Simulation summary

Calculations on lanthanum on the hafnium sublattice at the 90-degree head-to-tail (011) domain wall in Pca21-phase Hf0.5Zr0.5O2 (a twin that exchanges b and c, by the operation (a,c,b), cations ordered in planes that alternate along a, charge -1, defect at (0, 0, 0) of the non-polar parent's cell, one defect per 75 Å² of wall, wall moving with oxygen staying in its cation tetrahedron) with HSE06 on r²SCAN+rVV10 geometries (remark: not checked against measurements) yield an intrinsic domain-wall motion barrier (no defect) for the same wall area of 0.041 eV.

Calculations on aluminum substituted on the hafnium site at the 180° domain wall on (110) in ferroelectric Pca2_1 Hf0.5Zr0.5O2 (with the tetragonal pattern reversed and the polar layers in register, cations ordered in planes that alternate along c, charge -1, defect at (0.5, 0.5, 0) of the non-polar parent's cell, one defect per 74 Å² of wall, wall moving with oxygen crossing the cation plane) with HSE06 on r²SCAN+rVV10 geometries (remark: not checked against measurements; depends on the cell's width) yield an intrinsic domain-wall motion barrier (no defect) for the same wall area of 0.283 eV.